Computed values

Ba2Ga3Al4Ge (space group P-4m2) by DFT-LDA => D(E) averaged from about 0.4 eV below to about 0.4 eV above EF 0.281 states/eV per atom
A15 Mo3Sn, La_{Mo}, 8.33% La-doped by HSEsol => D(E) averaged from about 0.4 eV below to about 0.4 eV above EF 0.431 states/eV per atom
Au4Sn (space group I4/m) by HISS => D(E) averaged from about 0.4 eV below to about 0.4 eV above EF 0.230 states/eV per atom
Ti4MoWSe2Te10 (space group Cm) by HSE12 => D(E) averaged from about 0.4 eV below to about 0.4 eV above EF 0.399 states/eV per atom
Pd9AuSn2 (space group P4/mmm), neutral Pd vacancy (site 4 of 4), 24-atom cell by WC => D(E) averaged from about 0.4 eV below to about 0.4 eV above EF 0.738 states/eV per atom
La2Ir4InAs3 (space group P-4m2) by optPBE-vdW => D(E) averaged from about 0.4 eV below to about 0.4 eV above EF 0.525 states/eV per atom
Ba3Ga5 (space group P63/mmc), Sr_{Ba} (18-fold site), 1/12 substitution by hybrid DFT (HSE06) => D(E) averaged from about 0.4 eV below to about 0.4 eV above EF 0.327 states/eV per atom
BaMg2Ga6 (space group Immm), Sr_{Ba}, 1/4 substitution by r2SCAN+D3(BJ)-ATM => D(E) averaged from about 0.4 eV below to about 0.4 eV above EF 0.293 states/eV per atom